Simulation summary

We ran r²SCAN on LaPd$_{3}$Se$_{4}$ (space group Pm-3n) and found that its imaginary part of the interband dielectric function at 0.5 eV is 20, its imaginary part of the interband dielectric function at 0.75 eV is 7.4, its imaginary part of the interband dielectric function at 1 eV is 6.7, its imaginary part of the interband dielectric function at 1.25 eV is 7.1, its imaginary part of the interband dielectric function at 1.5 eV is 9.4 and its imaginary part of the interband dielectric function at 2 eV is 13.

We ran r²SCAN on Sr2Ag3AuIn4 (space group P-4m2) and found that its imaginary part of the interband dielectric function at 0.5 eV is 104, its imaginary part of the interband dielectric function at 0.75 eV is 39, its imaginary part of the interband dielectric function at 1 eV is 26, its imaginary part of the interband dielectric function at 1.25 eV is 23, its imaginary part of the interband dielectric function at 1.5 eV is 25 and its imaginary part of the interband dielectric function at 2 eV is 11.

When LaPtGa$_{2}$Al (space group Imm2) is calculated with r²SCAN, the imaginary part of the interband dielectric function at 0.5 eV is 47, the imaginary part of the interband dielectric function at 0.75 eV is 52, the imaginary part of the interband dielectric function at 1 eV is 35, the imaginary part of the interband dielectric function at 1.25 eV is 25, the imaginary part of the interband dielectric function at 1.5 eV is 26 and the imaginary part of the interband dielectric function at 2 eV is 19.

When Ni$_{7}$Si$_{3}$ (space group C2/m) is calculated with r²SCAN, the imaginary part of the interband dielectric function at 3 eV is 9.9 and the imaginary part of the interband dielectric function at 5 eV is 7.9.

We ran r²SCAN on MgIrGe (space group P-62m) and found that its imaginary part of the interband dielectric function at 3 eV is 11 and its imaginary part of the interband dielectric function at 5 eV is 8.1.

When SrPdCuSn$_{2}$ (space group I-4m2) is calculated with r²SCAN, the imaginary part of the interband dielectric function at 3 eV is 9.8 and the imaginary part of the interband dielectric function at 5 eV is 6.3.

We ran r²SCAN on Mg$_{3}$In$_{8}$ (space group C2/m) and found that its imaginary part of the interband dielectric function at 3 eV is 4.4 and its imaginary part of the interband dielectric function at 5 eV is 0.86.

When Y$_{3}$Zr$_{3}$TaN$_{8}$ (space group R-3m) is calculated with r²SCAN, the imaginary part of the interband dielectric function at 3 eV is 4.4 and the imaginary part of the interband dielectric function at 5 eV is 3.7.

We ran r²SCAN on La$_{2}$Pd$_{3}$AuSb$_{4}$ (space group P-4m2) and found that its imaginary part of the interband dielectric function at 3 eV is 11 and its imaginary part of the interband dielectric function at 5 eV is 8.0.

We ran r2SCAN+rVV10 on Ca$_{4}$SbAs$_{2}$ (space group I-42d) and found that its imaginary part of the interband dielectric function at 3 eV is 12 and its imaginary part of the interband dielectric function at 5 eV is 9.5.

When TaV2Ga (space group P4/mmm) is calculated with r²SCAN, the imaginary part of the interband dielectric function at 3 eV is 21 and the imaginary part of the interband dielectric function at 5 eV is 10.

When Ta$_{5}$GaSi$_{2}$ (space group I4/mcm) is calculated with r²SCAN, the imaginary part of the interband dielectric function at 3 eV is 15 and the imaginary part of the interband dielectric function at 5 eV is 12.